{"compound": "cubic indium(III) oxide", "system": "Li atom occupying an In lattice site, defect charge 0, In site with CN = 6, host d(In–O) = 2.13–2.23 Å", "method": "r2SCAN meta-GGA", "Bader charge of In (one atom 3.9 Å from the defect's centre) [e]": 1.93, "Bader charge of O (mean over 2 atoms 4.2 Å from the defect's centre) [e]": -1.27}